First-principles data

| Crystal | Symmetry | System | Method | Mean distance from S to 3 Si neighbours (for the defect's S) [Å] |
|---|---|---|---|---|
| 4H-SiC | P6_3mc | As substitutional on Si paired with a S substitutional on C, 4H host, defect with charge +1 and trigonal C3v symmetry | RPBE at r2SCAN's lattice | 2.148 |